| compound | space group | case | functional | result |
|---|---|---|---|---|
| SnIn | Cmme | (100) biaxial strain, ε = -3% | DFT-PBE | maximum first-shell bond length around indium 3.520 Å; (100) out-of-plane strain 5.014 % |
| Ga₂InAs₃ | Imm2 | +4.5% [001] uniaxial strain | DFT-PBE | maximum first-shell bond length around indium 2.692 Å; mean ε_trans -1.295 % |
| In4Ga4SSe7 | Pm | +1.2% uniaxial strain along [010] | r2SCAN+D3(BJ) | maximum first-shell bond length around indium 2.617 Å; mean ε_trans -0.293 % |
| ordered Sc₀.₇₅In₀.₂₅N | P2₁/m | +0.75% [100] uniaxial strain | DFT-r2SCAN | maximum first-shell bond length around indium 2.356 Å; mean ε_trans -0.155 % |
| In8As5Sb3 | Pm | +1.5% biaxial strain in the (100) plane | DFT-PBE | maximum first-shell bond length around indium 2.889 Å; (100) out-of-plane strain -0.989 % |
| BiIn₇Au₄ | Amm2 | - | DFT-PBE | maximum first-shell bond length around indium 3.411 Å |
| ordered Sc₀.₈In₀.₂N | C2/m | +0.8% [001] uniaxial strain | DFT-PBEsol | maximum first-shell bond length around indium 2.319 Å; mean ε_trans -0.155 % |
| In₂GaAs₃ | Cmcm | under an applied pressure of 1 GPa | DFT-PBEsol | maximum first-shell bond length around indium 2.830 Å; volumetric strain -1.757 % |